Simulation summary

| Compound | Symmetry | Case | Theory | Remark | Result |
|---|---|---|---|---|---|
| Zr2InC MAX phase | - | holes in the valence band | r²SCAN+SOC | The undoped crystal's own electrons and holes change the coefficient by 10 μV/K or more up to 10²¹ per cm³ at 300 K, up to 10²¹ at 600 K and up to 10²¹ at 900 K, and the second set's often at heavier doping and lower temperature too. Those values hang on the overlap, and on giving electrons and holes the same relaxation time. r2SCAN can close a real gap. HSE06 gives these bands no gap | Seebeck coefficient at 600 K (doping 1e+18 per cm³) 8 μV/K; Seebeck coefficient at 600 K (doping 1e+19 per cm³) 8 μV/K; Seebeck coefficient at 600 K (doping 1e+20 per cm³) 8 μV/K; Seebeck coefficient at 600 K (doping 1e+21 per cm³) 10 μV/K |
| tetragonal Hf3Ni4Sb2As2 | I-42m | - | r2SCAN | - | rms displacement at 298 K (As, c) 0.063 Å; rms displacement at 298 K (As, perpendicular to c) 0.077 Å |